Calculated properties

PET-OMat-S (machine-learned potential) gives MoWCo8Pt2 [Pmn21] (2 + 2 superlattice) a ΔEf of 0.0 eV/atom. optB88-vdW gives Rb2K2ZnCdPbSn [Cm] (2 + 2 superlattice) (remark: doubtful: it includes the strain energy of another functional's geometry) a ΔEf of -0.3 eV/atom.